Calculated properties

| formula | space group | theory | remark | E − E(P4/mmm) [meV atom⁻¹] |
|---|---|---|---|---|
| TaRh | Cmcm | HSE06 | doubtful: it includes the strain energy of another functional's geometry | -13.43 |
| orthorhombic RhNiAl2 | Pmma | RPA@r²SCAN | doubtful: it includes the strain energy of another functional's geometry | 12.68 |
| B2 titanium aluminide | - | r²SCAN+rVV10 | doubtful: it includes the strain energy of another functional's geometry | 140.2 |
| MgZnO2 | R-3m | WC | doubtful: it includes the strain energy of another functional's geometry | 5.78 |
| rhombohedral TaPt | R-3m | HSE12s | doubtful: it includes the strain energy of another functional's geometry | 348.6 |
| cubic Ta3Ru | Pm-3n | OFR2 | doubtful: it includes the strain energy of another functional's geometry | 9.15 |
| rhombohedral Sr2SSe | R3m | rSCAN | doubtful: it includes the strain energy of another functional's geometry | 85.67 |
| Ti2Ru | Cmcm | rev-vdW-DF2 | doubtful: it includes the strain energy of another functional's geometry | -28.21 |